Computed values

Crystal, Space group, Case, Method, Remark, Result
the reactant complex of the gas-phase oxidative addition Rh(C2H4)2(acac) + HF → RhH(C2H4)2(acac)F, -, singlet; acac: acetylacetonate, ωB97X-D3(BJ), -, distance between the F and H atoms whose bond is broken in the reaction 0.96 Å; bond order (Mayer) of the F–H bond broken on going from reactants to products 0.89; d(Rh–F) for the bond formed by the reaction 3.99 Å; Mayer bond order of the new Rh–F bond made by the reaction 0.00; d(Rh–H) for the bond formed by the reaction 3.16 Å; Mayer bond order of the new Rh–H bond made by the reaction 0.00
HfO2, "Pca21, No. 29", "pair made of Mg at the Hf position and an O vacancy defect, charge -1, spin 1/2, on the O site with 3 Hf at a mean 2.10 Å, about C1 symmetry, nucleus: O with 4 Hf at 2.06 to 2.25 Å, 5.46 Å from the atom with the most spin", HSE06, the electron may be partly the host's own, PAW-sphere p spin population of the atom 0.007 electrons
otherwise bare InN(10-10), -, "reaction GeH4(g) + NH2* → NH(GeH3)* + H2(g) (exchange with a surface group; the two bonds swap partners) at a surface In atom, a neighbouring N bears H, 1.61 nm² cell", rev-vdW-DF2//r2SCAN+rVV10, not checked against measurements; the surface rearranged as it relaxed, "energy of adsorption before reaction, with negative values for bound states -0.35 eV; energy of reaction between isolated reactants and isolated products 0.19 eV; ΔE_rxn from the separated reactants to the adsorbed products, prior to desorption 0.09 eV; desorption energy of the gaseous product 0.10 eV"
gas-phase dissociative ionization e⁻ + NbCl5(NHMe2) → NbCl5⁺ + HNMe2 + 2 e⁻, -, -, r2SCAN-D4//ωB97X-D3(BJ), not checked against measurements, thermodynamic threshold (T = 0 K) 11.14 eV
polar orthorhombic (Pca21) Hf0.75Zr0.25O2 with Mg on 6.25% of the cation sites and compensating vacancies on 3.12% of the O sites, -, "stress-free, one quasi-random Hf23Zr7Mg2O62 cell, uniform polarization reversal through the tetragonal structure", r2SCAN, the same calculation in r2SCAN+rVV10 missed its lab check; real films switch at far lower fields, "Ec,int from the path's maximum slope, forward direction 11.6 MV/cm; backward-switching intrinsic Ec, from the steepest gradient of the energy–polarization path 10.6 MV/cm"
ZrSe2-supported ZrSSe layer (Se-Zr-S bottom to top) in AbC BcA registry, -, "sites lettered from the bottom, anions in capitals, strained to a common lattice", r2SCAN+rVV10, not checked against measurements, absolute Γ-point VBM position (referenced to the vacuum above) -5.837 eV; fraction of the VBM probability density in layer 1 from the bottom 99 %; fraction of the VBM probability density in layer 2 from the bottom 1 %; E_CBM(M) − E_vac (top side) -5.184 eV; projected weight of the lowest-energy conduction band state on layer 1 from the bottom 54 %; projected weight of the lowest-energy conduction band state on layer 2 from the bottom 46 %
α-cristobalite SiO2(101) with 4.9 single silanols per nm², -, "etch step (*CH2)SiF(CH3)2 + HF(g) + H2O(g) → *CH3 + H2O(g) + SiF2(CH3)2(g) (HF breaking the last Si-C back bond, with H2O as the proton's relay), 1.63 nm² cell", RPBE//r2SCAN+rVV10, r2SCAN+rVV10 missed its lab check on barriers, forward barrier from the adsorbed state 2.26 eV; relative TS energy (separated reactants = 0) 1.48 eV; energy barrier for the back reaction from the adsorbed product complex 3.11 eV
TiO2, "I41/amd, No. 141", "anatase structure, in shear on (011) along [100], other stresses relaxed", RPBE, -, true shear stress at a shear strain of 1.4% 0.81 GPa; true shear stress at a shear strain of 3.5% 2.02 GPa; true shear stress at a shear strain of 7% 4.03 GPa; true shear stress at a shear strain of 10.5% 6.03 GPa; true shear stress at a shear strain of 14% 7.88 GPa; true shear stress at a shear strain of 15.8% 8.72 GPa
4H-SiC, -, "carbon–silicon divacancy, in its lowest form at each charge", DD-r2SCAN, the spin is unsure; not checked against measurements, "lowest principal value of the force dipole tensor at defect charge q = 0 (positive when it dilates the crystal) -5.3 eV; intermediate principal elastic dipole component, charge 0 (sign convention: positive = expansive) -4.8 eV; P1 in the 0 charge state (elastic dipole principal values ordered P1 ≥ P2 ≥ P3, positive for dilatation of the crystal) 4.9 eV"
Ti2AlC, "P63/mmc, No. 194", "vacancy-mediated Zn diffusion, on Al's site, paired with a vacancy of Al", PBEsol on r2SCAN geometries, the same calculation in r2SCAN missed its lab check; diffusion in real samples may be far faster, "Ea for diffusion, equilibrium cv, vs. bulk Al 3.82 eV"
"MIM structure with a monoclinic ZrO2(010) dielectric, TiN(001) electrodes and 5.5 × 10¹⁴ cm⁻² of excess O", -, "Cl on N's site (in the electrode's outer plane; nearest its centre are Cl at 0.0 Å, Ti at 2.4 Å and Ti at 2.5 Å) in a stack", PBEsol on r2SCAN geometries, atoms' shifts narrowly missed their lab check; one small model of the interface, "initial-state Ti 2p BE with the defect minus that without it, for one atom 2.4 Å from the defect center 0.01 eV; Ti 2p initial-state CLS induced by the defect, mean over 2 atoms at a distance of 2.5 Å from the defect centre, 3rd highest in value among 3 atom classes at that distance -0.28 eV; initial-state Ti 2p core-electron binding energy shift (ΔCEBE) induced by the defect on one atom lying 2.5 Å from its centre, the 2nd of 3 classes at that radius from highest to lowest value -0.22 eV; defect-induced chemical shift of the titanium 2p binding energy (initial state, one atom, highest value among 3 environments at 2.5 Å from the defect centre) -0.11 eV; initial-state O 1s BE with the defect minus that without it, for one atom 2.7 Å from the defect center -0.20 eV; initial-state O 1s BE with the defect minus that without it, for one atom 2.8 Å from the defect center 0.05 eV"
the reaction RuH* + H* → Ru* + H2* on Al/Ru-terminated RuAl(110), -, -, r2SCAN+rVV10//rev-vdW-DF2, "the same calculation in rev-vdW-DF2 missed its lab check; the path's real top is probably higher; only an estimate, as no saddle converged; the slab's lower magnetic state isn't used", reaction barrier referenced to the separately adsorbed reactants 1.01 eV
diamond-cubic Ge, Fd-3m, "Ga on Ge's site next to a vacancy of Ge, in its lowest form at each charge", HSE06, the spin is unsure, "Fermi level above EV at which the stable charge state changes between -1 and -2, for a hydrostatic volume change of -1.5% 0.428 eV; Fermi level above EV at which the stable charge state changes between -1 and -2, for a hydrostatic volume change of +1.5% 0.444 eV; (-1/-2) transition level above the valence band maximum under +2% biaxial (001) in-plane strain, for the lowest-energy orientation 0.206 eV; thermodynamic transition level (-1/-2) relative to the valence band maximum, uniaxial stress along [110] giving -1% strain, energetically preferred orientation 0.352 eV; thermodynamic transition level (-1/-2) relative to the valence band maximum, uniaxial stress along [110] giving +1% strain, energetically preferred orientation 0.346 eV"
outward P diffusion at the Si-terminated (10-11) facet of hexagonal MoSi2, -, "1.4 P atoms/nm², from its most stable site up to 2.15 Å deep to that on the surface", BEEF-vdW on rescaled rev-vdW-DF2 geometries, "not checked against measurements; a host atom moved far off its site; metastable, as a structure with a displaced host atom lies over 1 eV lower; the saddle leads to a state with a displaced host atom", "Ea (overall, without ZPE) 0.71 eV"
wurtzite ZnO(10-10) face after fluorination to 11.9 F atoms per nm², -, "surface Zn atom (bonded to 2 O and F, and to I of the adsorbate; 1.1 Å below the adsorbate-free surface's top heavy atom) beside reacted SiH2I2 (split into FH2ISi (with F from the slab, with no bond to the surface) and I (on Zn)), coverage 0.75 per nm²", PBEsol ΔSCF on r2SCAN+rVV10 geometries, "its lab check passed, but had no case like this; the surface is metastable, as it has a lower form; its calibration, in a metal, may not carry over; other products may be lower", "Zn 2p3/2 binding energy (referenced to the vacuum level of the adsorbate-free surface, calibrated to one measured line) 1027.96 eV"
"In-Ga-Zn oxide (amorphous, 1:1:2 metal atomic ratio)", -, "O atom (bonded to 2 In and 2 Zn; 3.27 Å from the defect) at an O vacancy holding two H (charge 0; as two H on metals; the missing O was bonded to 1 In, 1 Ga and 2 Zn; nearest metals In at 2.1 Å, Zn at 2.1 Å, Zn at 2.1 Å, Ga at 2.5 Å and Zn at 3.4 Å)", LAK on r2SCAN geometries, such values missed their lab check; a learned potential made the glass, ¹⁷O NMR quadrupolar coupling parameter C_Q -0.91 MHz
WN, "Pm-3m, No. 221", Os diffusing interstitially, PBEsol on r2SCAN geometries, "not checked against measurements; a lower, disordered structure isn't counted; a lower resting form isn't counted; a lower path may be missing", "3D migration barrier 5.34 eV; highest saddle-point energy along the Os diffusion path relative to bulk Os 7.40 eV; migration barrier for purely interstitial diffusion, without occupying a host lattice site 7.78 eV"
"monolayer hexagonal BN (h-BN), freestanding", -, "one impact of a neutral 25 eV H atom, incident along the normal, aimed at a point 0.1 Å from the highest B atom, on a line that passes 0.10 Å from B at the top and 1.38 Å from N at the top, slab at 0 K, depths below the host's highest atom, negative above it", r2SCAN molecular dynamics, "one trajectory, not a mean", ΔE_pot at 5.7 fs 1.10 eV; ΔE_pot at 6.7 fs 0.80 eV; ΔE_pot at 7.8 fs 1.21 eV; ΔE_pot at 49.2 fs 2.21 eV; ΔE_pot at 131.7 fs 2.85 eV
the aqueous cleavage of the Si-Si bond of SiH(OH)2-SiH3 (a cluster model of silicon) by F⁻ with NH4⁺, -, "3 further explicit waters, etchant at 1 mol/L, its parts already together, an alternative to the lowest path found, associative path", PBE0-D3(BJ)/SMD//B3LYP-D4, this method missed its lab check, "ΔG‡(25 °C, largest rise from reactants or any earlier minimum) 56.8 kJ mol⁻¹"
amorphous Ga-Zn mixed oxide with a molar Ga-to-Zn ratio of 5:1, -, "O atom (neighbours Ga at 1.82 Å (which has 4 O), Ga at 1.85 Å (4 O), Ga at 1.95 Å (5 O)), defect-free, quenched sample 1, 1 eV broadening, energy scale calibrated to ZnO's measured peak", LAK with a full core hole on r2SCAN geometries, not checked against measurements; a learned potential made the glass, peak absorption cross section at the oxygen K edge (1st peak out of 4) 1.37 Mb; O K-edge XAS peak cross-section (peak 2 of 4) 0.91 Mb; O K-edge XANES peak cross-section (peak 3 of 4) 0.69 Mb; cross section at the 4th of 4 maxima in the O K-edge XANES 0.37 Mb
zinc-blende CdTe, "F-43m, No. 216", "Os at the Cd position, net spin 1 μB at charge +1 and 2 μB at charge 0", DD-r2SCAN, the spin is unsure, trap level Et − Ev (1+/0) 0.99 eV; trap depth Ec − Et (1+/0) 0.81 eV
"Cl-exchanged β-Si3N4(10-10) (initially 4.5 NH2 and 4.5 NH per nm², 4.5 NH2 per nm² replaced by Cl)", -, 1.32 nm² cell, r2SCAN+rVV10, -, "mean net atomic charge (Bader) before modification, surface Si that gains 1 added Cl neighbours 3.21 e; mean Bader charge of surface Si bonded to 1 added Cl, after modification 3.17 e; avg. Si-N back bond length, surface before modification, intact bonds, surface Si with 1 added Cl 1.733 Å; ⟨d(Si–N)⟩ of the intact back bonds after modification for surface Si bonded to 1 of the added Cl atoms 1.723 Å"
conversion of HF and GeF2(OH)(OSiH3) to SiH3(OH) and GeF3(OH) in an aqueous medium, -, "undissociated molecules at 1 mol/L in pure water, no explicit solvent", PBE0-D3(BJ)/SMD//B3LYP-D4, checked against only a few measurements; the continuum hydrates HF too weakly, reaction free energy at 25 °C -10.2 kJ mol⁻¹
polar o-Hf0.5Zr0.5O2 with 6.25% of the cations replaced by Ag and 4.69% of the O sites left vacant as compensation, -, "stress-free, one quasi-random Hf15Zr15Ag2O61 cell, single domain, axis 1 the long one and 3 along the polarization as counted from fluorite", PBEsol, not checked against measurements; functionals disagree widely, piezoelectric tensor component e33 -0.57 C/m²
"In-Ga-Zn oxide (amorphous, 2:1:3 metal atomic ratio)", -, O atom (of those within 4 Å) whose 1s level changes most at interstitial H (charge -1), HSE06 on r2SCAN geometries, such values missed their lab check; a learned potential made the glass; some sites aren't minima in HSE06; some sites include a lasting rearrangement of the glass; most sites probably have a lower form, "¹⁷O C_Q magnitude (mean of the 3 sites with 2 In and 1 Zn neighbors) 4.00 MHz; size of the quadrupole coupling C_Q of ¹⁷O, mean over the 3 sites where it's bonded to 1 In, 1 Ga and 1 Zn 4.83 MHz; size of the quadrupole coupling C_Q of ¹⁷O, mean over the 3 sites where it's bonded to 1 In, 1 Ga and 2 Zn 3.41 MHz; ¹⁷O C_Q magnitude (mean of the 3 sites with 1 In and 3 Zn neighbors) 1.71 MHz"
"hydroxylated α-Al2O3(0001), with 15.3 bridging OH per nm²", -, "reaction O-H* + GeF4 → O-GeF3* + HF (first ligand exchange), 1.37 nm² cell", rev-vdW-DF2//r2SCAN+rVV10, r2SCAN+rVV10 missed its lab check on barriers, energy barrier from an intermediate 0.49 eV; relative energy of the TS (separated reactants = 0) -0.93 eV; reverse activation energy from an intermediate 0.30 eV
gas-phase oxidative addition Mo(EtCp)2 + SiH4 → MoH(EtCp)2(SiH3), -, -, ωB97X-D3(BJ), -, S(products) − S(reactants) at 298 K and 1 bar -177.8 J/(mol K); zero-point vibrational energy contribution to the heat of reaction 16.1 kJ mol⁻¹
HfSiO4, "I41/amd, No. 141", "pair made of N at the O position and P at the Si position, charge +1, spin 1/2, about Cs symmetry, nucleus: Si with 4 O at 1.62 to 1.63 Å, 4.05 Å from the atom with the most spin", DD-PBE0 on HSE06 geometries, the isotropic part lacks core polarization, ²⁹Si isotropic hyperfine coupling constant 1.07 MHz; A_dip(²⁹Si) (A∥ = A_iso + 2A_dip) -0.19 MHz
vapor-phase ligand metathesis of InHF2 with SiH4 giving InH2F and SiH3F, -, -, transition-state theory with Eckart tunneling on ωB97M-V//ωB97X-D3(BJ), "not checked against measurements; overstated, as the saddle lies below the reactants", log₁₀ of the second-order rate constant (cm³ molecule⁻¹ s⁻¹) in the infinite-pressure limit at 100 °C -13.6; log₁₀ of the second-order rate constant (cm³ molecule⁻¹ s⁻¹) in the infinite-pressure limit at 200 °C -13.5; log₁₀ of the second-order rate constant (cm³ molecule⁻¹ s⁻¹) in the infinite-pressure limit at 300 °C -13.3; log₁₀ of the second-order rate constant (cm³ molecule⁻¹ s⁻¹) in the infinite-pressure limit at 400 °C -13.2
an O vacancy in amorphous In-Ga-Zn oxide (In:Ga:Zn = 5:1:3), -, 168-atom sample no. 2, HSE06 (relaxed in HSE06) + transition-state theory with r2SCAN prefactors, a learned potential made the glass; not checked against measurements; corrected for the glass's own relaxation, "log10(D [cm²/s]) (q = +2, T = 100 °C) -19.1; log10(D [cm²/s]) (q = +2, T = 200 °C) -15.1"
otherwise clean AlN(11-20), -, "reaction NH3(g) + C2H5* → NH2* + C2H6(g) (exchange with a surface group; the molecule's H atom bonds to the surface group's C atom, and the rest of the molecule stays on the surface) at a surface Al atom, a neighbouring N bears H, 1.07 nm² cell", r2SCAN+rVV10, charges from the smooth valence density, q_Bader(reacting Al) at the TS 2.39 e; q_Bader(reacting C) at the TS -0.43 e; q_Bader(reacting N) at the TS -1.46 e; q_Bader(reacting H) at the TS 0.36 e
Fe, "Im-3m, No. 229", "in shear on (123) along [11-1], other stresses relaxed", PBEsol, -, ε⊥ (normal to the slip plane) at shear strain γ = 19.5% 2.1 %; ε⊥ (normal to the slip plane) at shear strain γ = 21% 2.4 %; ε⊥ (normal to the slip plane) at shear strain γ = 21.9% 2.5 %; ε⊥ (normal to the slip plane) at shear strain γ = 22.8% 2.7 %; ε⊥ (normal to the slip plane) at shear strain γ = 24.5% 2.9 %